Computed values

1. chalcopyrite zinc germanium arsenide, lead at the germanium position, 1 in 10: HSE06 computed widest gap near the Fermi level 0.827 eV, computed gap between filled and empty levels 0.827 eV [measured: undoped ZnGeAs2 (chalcopyrite, I-42d): band gap = 1.15 eV (300 K)]
2. Rh2Mo (#62), (001) facet, 12.3 Å film: r2SCAN surface energy 2.97 J/m2
3. ordered Ge3.5Si2.5C (#160), neutral germanium-site vacancy (site 7 of 7), 42-atom cell: GFN1-xTB (tight binding) density of states within about 0.4 eV of the Fermi level 0.199 states/eV per atom
4. AlNi5Pt6 (#12), (100) facet, 19.4 Å film: PET-OMat-S (machine-learned potential) surface energy 1.59 J/m2
5. Fe2Si7GeAs3P5 (#1): PBEsol formation energy -0.26 eV/atom
6. Ti8Pd2CoCu (C2/m): PBEsol (remark: doubtful: it relaxed to a cell whose proportions differ from the given one's by over 8%) formation energy -0.31 eV/atom
7. L12 TiAl3 (Pm-3m), Hf substituting for Ti, 1 in 8: MACE-MPA-0 (machine-learned potential) substitution energy 0.13 eV
8. Al3InAs2Sb2 (#160), (11-20) facet, 8.5 Å film: LDA ionization potential 5.13 eV
9. In8Te2Se3S3 (#6), neutral indium-site vacancy (site 4 of 8), 32-atom cell: HSE06+D3(BJ) computed widest gap near the Fermi level 1.282 eV, computed gap between filled and empty levels 0.000 eV
10. AgCdAlTe3 (Cm), Co substituting for Al, 1 in 6: PBEsol substitution energy 1.96 eV
11. Al2ZrSc9 (#123): PBEsol density of states within about 0.4 eV of the Fermi level 1.282 states/eV per atom
12. HgCd4S4Te (#44), (010) facet, 8.5 Å film: HSE06 ionization potential 5.73 eV
13. K2IrBr6 (C2/m): HSE06 (remark: doubtful: it includes the strain energy of another functional's geometry) formation energy -1.10 eV/atom
14. Al4InAs3Sb2 (#8), (010) facet, 8.4 Å film: rVV10 (remark: doubtful: it includes the strain energy of another functional's geometry) surface energy 0.69 J/m2
15. Ga8TeSe5S2 (P3m1), neutral Se vacancy (site 1 of 5), 48-atom cell, from the pure elements: r²SCAN+rVV10+SOC (remark: doubtful: it includes the strain energy of another functional's geometry) formation energy 3.14 eV
16. ZnCo2Hf2, (010) surface slab, about 10 Å thick (on the ordered crystal's own axes), with Fe for the outermost Co: r2SCAN (remark: doubtful) work function 4.03 eV
17. Y2IrPd3Ga4 (P-4m2), Al substituting for Ga (site 2 of 3), 1 in 12: PBEsol (remark: doubtful: it relaxed to a cell whose proportions differ from the given one's by over 8%) substitution energy -0.21 eV
18. AlAg3 (#123), neutral aluminum-site vacancy, 32-atom cell, Al-rich: OFR2 (remark: doubtful: it includes the strain energy of another functional's geometry) formation energy 0.61 eV
19. Ga8NiLa2 (#65), scandium at the lanthanum position, 1 in 6: LDA density of states within about 0.4 eV of the Fermi level 0.403 states/eV per atom
20. lithium metasilicate (Li2SiO3) (#36), (110) facet, 14.0 Å film: revTPSS ionization potential 5.74 eV
21. FeB-type zirconium monosilicide, (110) facet, 9.9 Å film: LDA density of states within about 0.2 eV of the Fermi level 0.470 states/eV per atom
22. osmium ditelluride (OsTe2) (#58), (010) facet, 12.8 Å film: HSE06 computed band gap 0.26 eV
23. VAg2BaS4 (#23), (010) facet, 10.5 Å film: HSE06 magnetic moment 0.12 μB/atom
24. ordered InP0.375Sb0.625 (#160): r2SCAN lattice constant a 4.465 Å, lattice constant c 87.69 Å
25. BiY3Te2 (#12): r2SCAN formation energy -1.43 eV/atom
26. Al3Ga3InSb7 (#44): SOGGA11-X computed widest gap near the Fermi level 2.429 eV, computed gap between filled and empty levels 2.429 eV
27. BaAg2Al2 (I4/mmm), (100) surface, 8.9 Å film: PBEsol surface energy 0.87 J/m2
28. Cu2C3S3 (#2), calcium at the copper position (site 2 of 3), 1 in 8: PBEsol+DMFT largest lasting moment of a d shell in the paramagnet 0.033 μB, largest instantaneous moment of a d shell 0.408 μB
29. BiIn5 (#155), neutral indium-site vacancy (next to 3 Bi and 9 In), 24-atom cell, In-rich: r2SCAN (remark: doubtful: it includes the strain energy of another functional's geometry) formation energy 0.06 eV
30. Rh3Ru4 (#176), (0001) facet, 10.7 Å film: r2SCAN surface energy 2.63 J/m2
31. CaLiAs (#129), (100) facet, 10.5 Å film: PBEsol surface energy 0.97 J/m2
32. magnesium metavanadate (MgV2O6) (#12), hydrogen at the oxygen position (2-fold site), 1 in 36: HISS (remark: doubtful: this method may have relaxed the cell to another structure than the given one) computed widest gap near the Fermi level 3.627 eV, computed gap between filled and empty levels 3.627 eV